Q: What does SevenNet-0 (machine-learned potential) give for Sr2ZnCdC4N8 (Amm2) (remark: doubtful: the cell and its end members may not have kept one structure)?
A: The ΔH_mix relative to SrZnC2N4 (Cmcm) and SrCdC2N4 (Cmcm) is 6.652 meV atom⁻¹.